First-principles data

Crystal; Space group; Functional; Formation enthalpy [eV per atom]
Ca2LaNi6Zn9; P6/mmm; r2SCAN; -0.34
Ga1 I6 O18 Rb3; P-1; r2SCAN; -0.83
Cs2 Pd1 Po2; Immm; r2SCAN+rVV10; -0.81
Cu1 In1 Se8 Ti4; R3m; r2SCAN; -1.13
Ca2 Sc1 Se3; Fddd; r2SCAN; -2.11
C1 S1 V2; R-3m; r2SCAN; -0.79
Cs1 Eu1 P1 Se4; P21/m; r2SCAN+rVV10; -1.20
FeCo2Ni9; P4/mmm; r2SCAN; -0.03
La12Ni6Al; Im-3; r2SCAN; -0.25
YMn4Ga4Al4; I4/mmm; r2SCAN; -0.34
Al1 Si3 Sr2; Imm2; r2SCAN; -0.41
Cd1 Sn1 Sr1; P63mc; r2SCAN; -0.63